When gaseous CaCl (name: calcium monochloride) is calculated with binary-encounter-Bethe (BEB) theory on G0W0 levels//ωB97X-D3(BJ) (remark: not checked against measurements), the ionization rate constant Kiz for Maxwellian electrons at Te = 2 eV is 2.1e-15 m³/s, the ionization rate constant Kiz for Maxwellian electrons at Te = 3 eV is 8.5e-15 m³/s, the ionization rate constant Kiz for Maxwellian electrons at Te = 5 eV is 3.1e-14 m³/s and the ionization rate constant Kiz for Maxwellian electrons at Te = 10 eV is 9.9e-14 m³/s.